With r2SCANh, we obtain for a neutral missing Se atom (V_Se) in CuZn2InSe4 (I-42m) (Se-rich) a ΔE_f of 3.02 eV.

With r2SCAN, we obtain for Lu as a dilute alloying solute in Zr2GaC (P63/mmc) an enthalpy of solution of Lu substituting for Zr of -0.36 eV, a ΔH_sol(Lu on Zr site) at saturation of 0.48 eV and a Lu_Zr defect relaxation volume ΔV_rel of 3.4 Å³.

Calculations on CdP4 (P21/c) with r2SCAN+rVV10 yield a crystallographic density D_x of 3.85 g/cm3, a formation energy ΔE_cp relative to the most competing phases of -30 meV per atom and an E_coh of 3.25 eV atom⁻¹. In experiments on it, the density is 3.9 g/cm³ (monoclinic).

Calculations on InSiTe3 (P-31m) with r2SCAN+rVV10 yield an E_exf of 16.9 meV/Å².

Calculations on Co16FeGe7O32 (P-43m) with r2SCAN yield an atomic volume of 10.2 A^3/atom.

Calculations on SrZrSe3 (Pnma) with HSEsol yield an enthalpy of formation of -1.85 eV atom⁻¹.

Calculations on the (11-1) facet of FeGa8Si7O28 (P1) with r2SCAN (remark: may be polar) yield a surface energy σ of 1.13 J/m2.

Calculations on RbLi2PSe4 (I-42m) with r2SCAN+rVV10 yield a crystallographic density D_x of 3.64 g/cm3, a formation energy ΔE_cp relative to the most competing phases of 4 meV per atom and an E_coh of 3.26 eV atom⁻¹.

Calculations on the (11-20) facet of CdInSbTe (R3m) with RPBE (remark: on (11−20), C nearest to In, O to Cd and Sb) yield a dissociative chemisorption energy of CO2 with fragments on neighbouring sites at the RPBE level of 1.90 eV.

Calculations on Y3Te4 (I4/mmm) with r2SCAN yield a shear modulus of 32 GPa and a tensile modulus of 79 GPa.

Calculations on MgZr3N (Cmcm) with r2SCAN yield a magnetic moment of 0.00 μB/atom.

With r2SCAN, we obtain for SrAu2In2 (P4/nmm) an enthalpy of formation of -0.62 eV atom⁻¹.

Calculations on NdBrF2 (R-3m) with r2SCAN+rVV10 yield an enthalpy of formation of -3.76 eV atom⁻¹.

With DD-RSH-CAM with spin-orbit coupling, we obtain for Mg2ZnS3 (Cc) a calculated DD-RSH-CAM minimum direct gap minus fundamental gap of 0.00 eV.

Calculations on SnGe2As3 (C2/m) (temperature: 300) with r2SCAN+rVV10 yield a c-axis κ_lat at room temperature from first-principles Boltzmann transport (r²SCAN) of 5.62 W/(m·K).

Calculations on the (001) facet of La2Pd2Ga (P4/mbm) (slab: large) with BEEF-vdW, on RPBE's structures yield a BEEF-vdW hydrogen adsorption energy E_ads of -0.71 eV, a ΔE_CO* (BEEF-vdW) of -2.38 eV and a BEEF-vdW adsorption energy difference E_ads(H) − E_ads(CO) of 1.67 eV.